With hybrid DFT (HSE06), we obtain for selenium substituting for oxygen (Se$_\text{O}$) in orthorhombic ZrPbO$_3$ (4f position, CN = 2 (Zr), average bond length 2.05 Å) (remark: an unsure finite-size correction; a lower state may be missing; the host's gap is unsure) a (6+/0) defect level above the top of the valence band of 1.17 eV and a (6+/0) defect level below the bottom of the conduction band of 2.76 eV.
With r2SCAN on r2SCAN+rVV10 geometries, we obtain for intact adsorbed H2O on bare Co(0001) (coverage 1.19 per nm²) a Φ_(surface+adsorbate) of 4.40 eV.
With harmonic transition-state theory on RPBE//rev-vdW-DF2, we obtain for the reaction AlH(EtCp)* → AlH* + (EtCp)* on Al/Co-terminated CoAl(110) (remark: an adsorbate's ring lies on the surface, and has nearly left its metal; may include the slab's own magnetism; no saddle, and the path may rise further) a log10(k$_f$/s⁻¹) at 200 °C of 6.9, a log10(k$_f$/s⁻¹) at 300 °C of 8.1 and a log10(k$_f$/s⁻¹) at 400 °C of 8.9.
Calculations on the copper-germanium pair (Cu$_\text{i}$–Ge$_\text{Si}$) in diamond cubic Si (spin magnetic moments of 0 and 1 μB in charge states +1 and 0, respectively) with DD-r2SCAN (remark: from an extrapolated curve; such barriers missed their lab check, and real ones can be far lower) yield a classical thermal barrier for electron capture from the 1D configuration-coordinate model, starting charge state +1 of 1.24 eV.
Calculations on the oxygen-germanium pair (O$_\text{C}$–Ge$_\text{Si}$) in 4H-SiC (lowest formation energy configuration for each q) with DD-r2SCAN (remark: not checked against measurements) yield a lowest eigenvalue of the elastic dipole tensor in charge state 0 (positive for lattice expansion) of -5.6 eV, an intermediate eigenvalue of the elastic dipole tensor in charge state 0 (positive for lattice expansion) of 7.0 eV and a P$_1$ in the 0 charge state (elastic dipole principal values ordered P$_1$ ≥ P$_2$ ≥ P$_3$, positive for dilatation of the crystal) of 20.9 eV.
Calculations on an O vacancy near the interface of Al2O3 on In0.5Ga0.5As(110) (4.2 Å into the amorphous Al2O3 from interface 2, the lower (110) face of In0.5Ga0.5As against Al2O3, at a site bonded to 3 Al) with hybrid DFT (HSE06) (remark: one site in one model; one charge is only metastable; includes a wider rearrangement of the stack; a lower structure may be missing; this method missed its lab check; includes rebonding) yield a mass-weighted atomic displacement on charge capture or emission, ΔQ (+2/0) of 19.5 amu^½ Å.
With HSE06 on r2SCAN geometries, we obtain for an O atom (bonded to 1 In and 2 Ga; 3.95 Å from the defect) at an O vacancy holding one H (charge -1; as H on metal; the missing O was bonded to 1 In and 2 Zn; nearest metals Zn at 1.8 Å, Zn at 2.0 Å, In at 2.1 Å, In at 3.3 Å and Ga at 3.4 Å) in amorphous In-Ga-Zn-O (In:Ga:Zn = 3:1:2) (remark: such values missed their lab check; a learned potential made the glass; it may ionize in a larger cell; metals trap two of the electrons, and in HSE06 such forms are almost never as stable as charge +1) a ¹⁷O quadrupolar coupling constant C_Q of 5.20 MHz.
Calculations on vacancy-assisted palladium migration in RhSi (Pnma, orthorhombic) (Rh-site species + V_Rh pair, cell setting with b < a < c) with RPBE on r2SCAN geometries (remark: not checked against measurements) yield an E$_b$(solute–vacancy), with E$_b$ > 0 for attraction of 0.15 eV.
With DFT (r2SCAN), we obtain for interstitial O near the orthorhombic HfO$_2$(100)/amorphous SiO$_2$ interface (1.2 Å into the amorphous SiO2 from interface 1, bonded to 2 O at charge +2, bonded to 1 Hf + 1 Si at charge -2, Fermi level at the VBM of orthorhombic HfO2, against O2 molecules) (remark: one site in one model; not converged with the cell's size; not checked against measurements) an E$_f$ (q = -2) of 4.16 eV.
With hybrid DFT (HSE06), we obtain for scandium substituting for yttrium (Sc$_\text{Y}$) in cubic Y$_2$O$_3$ (Ia$\bar{3}$, cubic) (charge +1, spin 1/2, on the Y site with 6 O at a mean 2.28 Å, about C1 symmetry, nucleus: O with 1 Sc at 2.29 Å and 3 Y at 2.34 to 2.64 Å, with the most spin) an isotropic ¹⁷O HFCC of -39.2 MHz, an A$_{dip}$(¹⁷O) (A∥ = A$_{iso}$ + 2A_dip) of -115 MHz, a ¹⁷O C$_Q$ of -14.7 MHz, an asymmetry parameter η of 0.08, a Voronoi atomic spin population ρ of 0.792 electrons and a s-orbital spin population in the atom's PAW sphere of 0.011 electrons.
With DFT (r2SCAN), we obtain for Hf on Al's site next to Hf on Al's site in wurtzite AlN (P63mc) (in its lowest form at each charge) (remark: not checked against measurements) a V$_{rel}$ (q = -1, E$_F$ = VBM) of 20.3 Å3, a relaxation volume in charge state -1 with the Fermi level at the conduction band minimum of 13.6 Å3, a strain derivative of the defect formation energy, dE_f/dε, for biaxial tension in the (001) plane, q = -1, E$_F$ at the VBM of -588 meV/%, a lowest slope of formation energy vs. tensile strain among defect orientations, uniaxial stress along [100], charge -1, Fermi level at the valence band maximum of -218 meV/% and a formation energy change per unit tensile strain under [100] uniaxial stress, highest value over orientations, q = -1, E$_F$ at the valence band maximum of -193 meV/%.
Calculations on the reaction GeH4(g) → GeH3* + H* (dissociative adsorption; GeH3 goes to the N atom and H to the Ga atom) at two top atoms that face each other across a trough (bare Ga and bare N) on clean GaN (10$\bar{1}$0) (surface supercell of 1.32 nm²) with r2SCAN+rVV10 (remark: this method missed its lab check on barriers) yield an activation barrier relative to the adsorbed state of 0.31 eV, a ΔE$_{TS}$ with reactants at infinite separation as reference of -0.18 eV and an activation energy of the reverse reaction of 1.18 eV.
With DFT (r2SCAN), we obtain for vacancy-assisted gallium migration in AlV$_2$C (P6$_3$/mmc, hexagonal) (replacing aluminum, with an aluminum-site vacancy as its partner) a μ(Ga) at the transition state of 0 μ_B, a relaxation volume at the saddle point of 0.5 Å3, a minimum Ga-V distance at the transition state of 2.68 Å and a minimum Ga-Al distance at the transition state of 2.83 Å.
With DFT (r2SCAN), we obtain for an O atom (bonded to 3 In and 1 Zn; 3.89 Å from the defect) at an O vacancy holding one H (charge +1; as H on metal; the missing O was bonded to 4 In; nearest metals In at 1.9 Å, In at 2.1 Å, In at 2.4 Å, In at 2.6 Å and In at 3.3 Å) in amorphous In-Zn mixed oxide with a molar In-to-Zn ratio of 2:1 (remark: such values missed their lab check; a learned potential made the glass) a ¹⁷O quadrupolar coupling constant C_Q of 3.45 MHz and an electric field gradient asymmetry parameter of 0.30.
Calculations on one impact of a neutral 25 eV Kr atom on siloxane-bridged bare quartz SiO$_2$(0001) (α phase) (incident along the normal, aimed at a point 0.1 Å from the highest Si atom, on a line that passes 1.57 Å from O at the top and 1.51 Å from O 0.1 Å below the top, slab at 0 K, at the moment of the greatest force on the projectile) with RPBE on r2SCAN geometries (remark: not checked against measurements; one trajectory, not a mean) yield a potential energy relative to the slab at rest and the projectile at infinity of 13.99 eV.
Calculations on the etch step *InCl + HCl(g) → *InCl-Cl + H (on 1 As), where Cl is shared with In (HCl splitting its H-Cl bond; once the site has reacted with 1 HCl) on clean (110) facet of InAs (in-plane cell area of 1.57 nm²) with r2SCAN+rVV10 (remark: charges from the smooth valence density) yield an overall Bader (AIM) charge on the atoms of gas-phase origin with the products adsorbed on the surface of -0.86 e.
Calculations on gaseous B(SH)3 (name: tris(sulfanyl)borane) with binary-encounter-Bethe (BEB) theory on G0W0 levels//ωB97X-D3(BJ) (remark: not checked against measurements) yield an ionization rate constant K$_{iz}$ for Maxwellian electrons at T$_e$ = 2 eV of 4.6e-16 m³/s, an ionization rate constant K$_{iz}$ for Maxwellian electrons at T$_e$ = 3 eV of 3.7e-15 m³/s, an ionization rate constant K$_{iz}$ for Maxwellian electrons at T$_e$ = 5 eV of 2.3e-14 m³/s and an ionization rate constant K$_{iz}$ for Maxwellian electrons at T$_e$ = 10 eV of 1.1e-13 m³/s.
Calculations on an isolated Pd adatom on clean β-Si$_3$N$_4$(0001) (not reacted with the substrate) with r2SCAN+rVV10 (remark: this method missed its lab check; the surface is metastable, as it has a lower form) yield a single-atom adsorption strength relative to the gas-phase atom (higher = more strongly bound) of 4.34 eV.
Calculations on a suspended (111)-oriented film, 1.93 nm in thickness, of TaC (Fm$\bar{3}$m, cubic) (15-layer slab, Ta-terminated on both sides) with DFT (r2SCAN) (remark: this method missed its lab check on elements' work functions) yield a WF of 4.86 eV.
With r2SCAN on HSE06 geometries, we obtain for the copper-zirconium pair (Cu$_\text{i}$–Zr$_\text{Hf}$) in m-HfO$_2$ (charge +2, spin 1/2, about C1 symmetry, nucleus: Hf with 7 O at 2.04 to 2.23 Å and 1 Cu at 2.55 Å, 2.55 Å from the atom with the most spin, the higher in isotropic coupling's size of 2 such) a Voronoi atomic spin population ρ of -0.006 electrons.
With RPBE on r2SCAN geometries, we obtain for vacancy-assisted bismuth migration in Re (P6$_3$/mmc, hexagonal) (replacing rhenium, with a rhenium-site vacancy as its partner) (remark: the same calculation in r2SCAN missed its lab check on differences between solutes) a diffusion activation energy at the equilibrium vacancy concentration of 4.26 eV and an activation energy of diffusion at a fixed vacancy concentration of 1.13 eV.
With binary-encounter-Bethe (BEB) theory on G0W0 levels//ωB97X-D3(BJ), we obtain for gaseous Ru(CO)3(tBu-dad) (name: tricarbonyl(1,4-di-tert-butyl-1,4-diazabutadiene)ruthenium) (remark: not checked against measurements) an ionization rate constant K$_{iz}$ for Maxwellian electrons at T$_e$ = 2 eV of 2.3e-15 m³/s, an ionization rate constant K$_{iz}$ for Maxwellian electrons at T$_e$ = 3 eV of 1.3e-14 m³/s, an ionization rate constant K$_{iz}$ for Maxwellian electrons at T$_e$ = 5 eV of 6.9e-14 m³/s and an ionization rate constant K$_{iz}$ for Maxwellian electrons at T$_e$ = 10 eV of 3.4e-13 m³/s.
With r2SCAN-D4/SMD//B3LYP-D4 with no outer waters, we obtain for the aqueous conversion of [As(C3H2O4)(OH)2]⁻ (seesaw, singlet, ligand bound by 2 carboxyl O) to [AsO(C3H2O4)]⁻ (trigonal pyramidal, singlet, ligand bound by 2 carboxyl O) (balanced by liquid water; ligand, in any protonation state: malonate) (remark: not checked against measurements) a standard ΔG at 25 °C of 12.8 kJ mol⁻¹.
Calculations on Ag diffusion along the Σ3 (111)[1-10] symmetric tilt grain boundary in fcc Cu with DFT (r2SCAN) (remark: this method missed its lab check) yield an activation energy for diffusion along [1$\bar{1}$0] (including any defect formation energy) of 1.78 eV, an activation energy for diffusion along [11$\bar{2}$] (including any defect formation energy) of 1.78 eV, an activation energy in the easiest direction minus the bulk value of -0.02 eV and an activation energy in the easiest direction minus the bulk value, plus the segregation energy of -0.02 eV.